## ZnHg₂Cd₂Se₄S (#8)
TM results
remark: doubtful: it includes the strain energy of another functional's geometry
alloy formation enthalpy from the Cm parent compounds Cd₂Hg₂ZnS₅ and Cd₂Hg₂ZnSe₅: 3.033 meV atom⁻¹